DFT results

Compound, Symmetry, Case, lab value, Theory, Remark, Result
FeTe2, -, "(010) slab, ~9 Å thick", -, r2SCAN+rVV10, -, total magnetic moment per atom 0.4 μB/atom
rutile TiO2(001), -, thickness t = 5.9 Å, "TiO2 (rutile, P42/mnm): mean surface energy = 2.2 J/m² (calorimetry)", GGA-PBEsol, doubtful: it includes the strain energy of another functional's geometry, surface energy 1.1 J m-2
1T-SnSe2, P-3m1, "2D sheet, 2-layer stack", SnSe2 (P-3m1): electron affinity = 5.18 eV (n-type), PBE+D3(BJ), -, electron affinity χ 5.3 eV
NaNbSe2(11-20), P6_3/mmc, thickness t = 7.0 Å, -, GGA-PBEsol, -, ionisation energy 3.5 eV